Computed values

compound & symmetry & case & theory & specific surface energy [J/m2] \\
\hline
MgRh4 & I4/m & (121) surface, ending in MgRh4 over MgRh4 & r2SCAN meta-GGA & 1.84 \\
MgGa2SnAs4 & I-42m & (001) surface, ending in half a plane of Ga over 2 As & r2SCAN+rVV10 & 0.92 \\
Pd2AuBi & Fm-3m & (110) facet, top layer Pd2AuBi, then Pd2AuBi & r2SCAN meta-GGA & 0.80 \\
La4GeAsSe2 & P2/m & (001) facet, top layer half a layer of AsSe, then 2 La & r2SCAN+rVV10 & 1.43 \\
SrLaZn10 & Pmmm & (001) surface, ending in half a plane of SrZn over Zn & r2SCAN meta-GGA & 1.00 \\
Sc2ZrO & Cmmm & (010) facet, top layer Sc, then ZrO & r2SCAN meta-GGA & 1.87 \\
Cu2Si & Immm & (011) facet, top layer Cu, then Si & r2SCAN meta-GGA & 1.29 \\
LaPt5 & P6/mmm & (10-10) facet, top layer half a layer of LaPt, then Pt & r2SCAN meta-GGA & 1.82 \\
CoGeS & P21/c & (010) facet, top layer GeS, then Co & r2SCAN meta-GGA & 1.27 \\
Ga2S3 & Imm2 & (010) facet, top layer GaS, then S & r2SCAN meta-GGA & 0.56 \\
normal spinel Mg2TiO4 & - & (111) facet, top layer half a layer of Mg, then 4 O & r2SCAN meta-GGA & 2.15 \\
Y2NiRu & P4/mmm & (102) surface, ending in Y2NiRu over Y2NiRu & r2SCAN meta-GGA & 1.50 \\